{"compound": "Ni5Ge3", "space_group": "C2/c", "system": "(100)-plane biaxial strain: -3%, cell clamped out of plane", "method": "optB86b-vdW", "density of states within about 0.4 eV of the Fermi energy [states/eV per atom]": 0.496}
{"compound": "ZrTi3Si4", "space_group": "Cmc2_1", "system": "under biaxial strain of +3% in the (100) plane", "method": "PBE", "density of states within about 0.4 eV of the Fermi energy [states/eV per atom]": 0.452, "strain energy per atom [meV per atom]": 21.33, "average in-plane normal stress (+ tensile, − compressive) [GPa]": 6.902}
{"compound": "Mn3SnN", "space_group": "R-3m", "method": "r2SCAN", "density of states within about 0.4 eV of the Fermi energy [states/eV per atom]": 0.405, "largest atomic spin magnetic moment [μ_B]": 2.895, "experiment": "Mn3SnN (T1 tetragonal (c/a > 1)): ordered moment 3.5 μB (for Mn, Mn(III) site, approximate, preliminary data, neutron diffraction)"}
{"compound": "Si7C3Ge4", "space_group": "R3m", "system": "under biaxial strain of -3% in the (0001) plane", "method": "r2SCAN", "density of states within about 0.4 eV of the Fermi energy [states/eV per atom]": 0.170}
{"compound": "VMo3Te2S6", "space_group": "Pm", "system": "uniaxially strained by -0.8% along [100]", "method": "r2SCAN", "density of states within about 0.4 eV of the Fermi energy [states/eV per atom]": 0.344}
{"compound": "Hf3NbO8", "space_group": "Pm-3m", "method": "PBE+U", "remark": "doubtful", "density of states within about 0.4 eV of the Fermi energy [states/eV per atom]": 0.332}
{"compound": "Ga5AlN5Sb", "space_group": "Cm", "method": "PBEsol", "remark": "doubtful", "density of states within about 0.4 eV of the Fermi energy [states/eV per atom]": 0.110}
{"compound": "TaW5N6", "space_group": "P-6m2", "method": "LAK", "density of states within about 0.4 eV of the Fermi energy [states/eV per atom]": 0.464}
{"compound": "NiAuIn", "space_group": "P3m1", "method": "PBEsol", "density of states within about 0.4 eV of the Fermi energy [states/eV per atom]": 0.490}
{"compound": "Ti5Mo2C3N4", "space_group": "Imm2", "system": "under biaxial strain of -1.5% in the (100) plane", "method": "PBEsol", "remark": "doubtful: the average over energy may be far from the value at the Fermi level itself, and can even change the other way", "density of states within about 0.4 eV of the Fermi energy [states/eV per atom]": 0.391}
{"compound": "TiTaO4", "space_group": "Pmn21", "system": "on the lattice of TiVO4", "method": "SCAN", "remark": "doubtful", "density of states within about 0.4 eV of the Fermi energy [states/eV per atom]": 0.345, "spin polarisation near the Fermi level [%]": 39.58}
{"compound": "CuS2", "space_group": "Pa-3", "system": "-1% uniaxial strain along [111]", "method": "LDA", "density of states within about 0.4 eV of the Fermi energy [states/eV per atom]": 0.497}
{"compound": "TaNbMoSi6", "space_group": "P2", "method": "PBEsol", "density of states within about 0.4 eV of the Fermi energy [states/eV per atom]": 0.323}
{"compound": "NbMo3Se8", "space_group": "P-6m2", "system": "in the NbMo3S8 lattice", "method": "r2SCAN", "remark": "doubtful", "density of states within about 0.4 eV of the Fermi energy [states/eV per atom]": 0.218}
{"compound": "HfZr2NbO8", "space_group": "R-3m", "system": "at 7.5 GPa", "method": "PBE", "remark": "doubtful", "density of states within about 0.4 eV of the Fermi energy [states/eV per atom]": 0.313}
{"compound": "TiW2NbO8", "space_group": "Cmm2", "method": "WC", "density of states within about 0.4 eV of the Fermi energy [states/eV per atom]": 0.380}